diamond cubic Si (Fd-3m), Co on Si's site, charge +1 by r2SCAN => displacement of Co from the lattice site 0.00 Å